DFT results

Q: What does HSE06-D3(BJ)//r2SCAN+rVV10 give for the reaction GaCl3(g) + NH2* → NH(GaCl2)* + HCl(g) (exchange with a surface group; the two bonds swap partners) at a surface Ga atom on otherwise H-covered GaN(0001) (H on three top atoms in four, a neighbouring Ga bears H, 1.05 nm² cell) (remark: not checked against measurements; the surface rearranged as it relaxed)?
A: The adsorption energy before reaction (negative if bound) is -2.65 eV, the reaction energy ΔE, separated reactants → separated products is -0.55 eV, the E_rxn with the gaseous product still adsorbed, relative to the separated reactants is -0.93 eV and the desorption energy of the gaseous product is 0.38 eV.

Task: estimate the HSE06-D3(BJ)//r2SCAN+rVV10 result for the reaction N-H* + Hf(NEtMe)4 → N-Hf(NEtMe)3* + HNEtMe (first ligand exchange) on Si(100)-(2×1), with one NH2 and one H on each dimer, and every NH2 on the same side of the row (1.18 nm² cell) (remark: not checked against measurements).
Answer: adsorption energy before reaction (negative if bound) -1.05 eV, reaction energy ΔE, separated reactants → separated products -0.86 eV, reaction energy for the lowest-energy site found, between separated reactants and separated products -1.01 eV, E_rxn with the gaseous product still adsorbed, relative to the separated reactants -1.22 eV and desorption energy of the gaseous product 0.36 eV

Task: estimate the rev-vdW-DF2//r2SCAN+rVV10 result for the reaction SiH2Cl2(g) → SiHCl2* + H* (dissociative adsorption) at the two atoms of one dimer (bare Ge and bare Ge) on Si(001)-(2×1):H surface, apart from the reacting sites (in-plane supercell area 2.36 nm²) (remark: not checked against measurements).
Answer: adsorption energy before reaction (negative if bound) -0.40 eV and reaction energy from separated reactants to product -1.60 eV

Task: estimate the rev-vdW-DF2//r2SCAN+rVV10 result for the reaction O-BCl2* + H → O-BCl* + HCl (ligand's removal by a hydrogen atom; following O-H* + BCl3 → O-BCl2* + HCl; the grafted B is bonded to one O of the surface) on α-cristobalite SiO2(101) with 4.9 single Si-OH groups per nm² (in-plane supercell area 1.63 nm²) (remark: not checked against measurements).
Answer: adsorption energy before reaction (negative if bound) -0.08 eV, reaction energy ΔE, separated reactants → separated products 0.53 eV, E_rxn with the gaseous product still adsorbed, relative to the separated reactants 0.14 eV and desorption energy of the gaseous product 0.39 eV

Task: estimate the RPBE//r2SCAN+rVV10 result for the etch step SF6(g) → 3 F (each on 1 Al) + SF3 (near the surface, with no covalent bond to it), where the SF3 is held as a cation (SF6 breaking its S-F bond) on bare Al(111) surface (1.10 nm² slab cell) (remark: not checked against measurements).
Answer: adsorption energy before reaction (negative if bound) 0.06 eV and reaction energy relative to the separated reactants -4.37 eV

Task: estimate the HSE06-D3(BJ)//r2SCAN+rVV10 result for the ligand transfer F* + AlCl(CH3)2 → Cl* + AlF(CH3)2, which hands Cl to a top Sc atom (originally bonded to 5 F) on ScF3(100), fivefold site (1.62 nm² slab cell) (remark: not checked against measurements).
Answer: adsorption energy before reaction (negative if bound) -2.23 eV and overall reaction energy, separated reactants to separated products -0.10 eV

Task: estimate the HSE06-D3(BJ)//r2SCAN+rVV10 result for the reaction N-SiCl3* + N2H4 → N-SiCl2(NHNH2)* + HCl (co-reactant's ligand exchange; following N-H* + SiCl4 → N-SiCl3* + HCl; the grafted Si is bonded to one NH of the surface) on β-Si3N4(0001) surface with 6.0 NH2/nm² and 6.0 NH/nm² (in-plane supercell area 1.50 nm²) (remark: not checked against measurements).
Answer: adsorption energy before reaction (negative if bound) -0.63 eV and reaction energy for the lowest-energy site found, between separated reactants and separated products 0.21 eV

Task: estimate the RPBE//r2SCAN+rVV10 result for the reaction H(g) + H* → H2(g) (abstraction by a radical) at a surface C atom on H-covered diamond(111) (0.88 nm² cell) (remark: not checked against measurements).
Answer: adsorption energy before reaction (negative if bound) 0.07 eV, reaction energy ΔE, separated reactants → separated products -0.36 eV, E_rxn with the gaseous product still adsorbed, relative to the separated reactants -0.33 eV and desorption energy of the gaseous product -0.03 eV